Calculated properties

r2SCAN meta-GGA predicts that RbCd2BO3Cl2 [R32] has an average electronic part of the relative permittivity of 2.400, a polarization-averaged long-wavelength refractive index of 1.549 and a birefringence (ne − no) of -0.003.

DFT (PBEsol) gives potassium cyanamide (K2CN2) [C2/m, #12] an average electronic part of the relative permittivity of 2.783 and a polarization-averaged long-wavelength refractive index of 1.668.

r2SCAN+D3(BJ) predicts that Bi3SbGe2O10 [P1] has an average electronic part of the relative permittivity of 4.732 and a polarization-averaged long-wavelength refractive index of 2.175.

DFT (PBEsol) predicts that CsAgH2I4 [I422, #97] (on the lattice of CsKH2I4) (remark: doubtful) has an average electronic part of the relative permittivity of 4.786 and a polarization-averaged long-wavelength refractive index of 2.188.

Experimentally, Cs2GeCl6 (Fm-3m) has a refractive index of 1.68 (I1_1, at 589 nm). r2SCAN+D3(BJ)-ATM predicts that cesium hexachlorogermanate (Cs2GeCl6) [Fm-3m, #225] has an average electronic part of the relative permittivity of 2.827, a polarization-averaged long-wavelength refractive index of 1.681 and a birefringence (ne − no) of 0.000.

DFT (PBEsol) predicts that YSc2Cu3O6 [C2/m] (remark: doubtful: it relaxed to a cell whose proportions differ from the given one's by over 8%) has an average electronic part of the relative permittivity of 5.750 and a polarization-averaged long-wavelength refractive index of 2.398.

DFT (PBEsol) predicts that BeZn3SeTe3 [Cm, #8] (remark: doubtful) has an average electronic part of the relative permittivity of 8.196 and a polarization-averaged long-wavelength refractive index of 2.863.

r2SCAN+D3(BJ) gives NaO [C2/m] an average electronic part of the relative permittivity of 2.317 and a polarization-averaged long-wavelength refractive index of 1.522.

DFT (PBEsol) gives Na2HgSiSSe3 [Cm, #8] (remark: doubtful) an average electronic part of the relative permittivity of 6.467 and a polarization-averaged long-wavelength refractive index of 2.543.

r2SCAN meta-GGA predicts that bismuth niobate (BiNbO4) [I41/a, #88] has an average electronic part of the relative permittivity of 5.825, a polarization-averaged long-wavelength refractive index of 2.413 and a birefringence (ne − no) of -0.129.

DFT (PBEsol) predicts that CaCd2Zn2Te5 [Imm2] (remark: doubtful) has an average electronic part of the relative permittivity of 7.858 and a polarization-averaged long-wavelength refractive index of 2.803.

DFT (PBEsol) gives B5P2AsBiSb [P1, #1] an average electronic part of the relative permittivity of 11.80 and a polarization-averaged long-wavelength refractive index of 3.435.

SG4 predicts that β-TaNO [P21/c, #14] has an average electronic part of the relative permittivity of 8.855 and a polarization-averaged long-wavelength refractive index of 2.976.

EV93 gives InBN2 [P-4m2] (remark: doubtful) an average electronic part of the relative permittivity of 7.682 and a polarization-averaged long-wavelength refractive index of 2.772.

r2SCAN meta-GGA gives SrPb5Te6 [C2/m, #12] (at 4.5 GPa) (remark: doubtful) an average electronic part of the relative permittivity of 18.50 and a polarization-averaged long-wavelength refractive index of 4.301.

DFT (PBEsol) gives Cs2KIrBr6 [Fm-3m, #225] an average electronic part of the relative permittivity of 3.540, a polarization-averaged long-wavelength refractive index of 1.881 and a birefringence (ne − no) of 0.000.